Calculated properties

Formula & Space group & Case & Functional & Mean bond length d_Si–As from the defect Si to its 4 nearest As atoms (64-atom host supercell, 1×1×1 k-mesh) [Å] \\
\hline
zinc-blende gallium(III) arsenide & F-43m, No. 216 & nearest-neighbor Si_Ga–Cu_Ga pair, defect charge -1, Cs point symmetry & PBEsol at r²SCAN's lattice & 2.406 \\